When a (11$\bar{2}$0)-oriented surface of ordered InTe$_{0.4}$Se$_{0.2}$S$_{0.4}$ [R$\bar{3}$m] (6.2 Å thick) is calculated with GGA-PBEsol, the density of states within about 0.2 eV of the Fermi energy is 0.238 states/eV per atom.